First-principles data

compound & case & functional & average nearest-neighbor distance ⟨d$_{NN}$⟩ [Å] & separation of the outermost nuclei along the surface normal [Å] & unit cell dimension a [Å] & b [Å] & Sn–neighbour distance averaged over the 6 closest atoms [Å] & Pt–neighbour distance averaged over the 6 closest atoms [Å] \\
\hline
Nb2SnPtS8 & sheet & PBE & 2.466 & 2.922 & 7.077 & 12.65 & 2.602 & 2.438 \\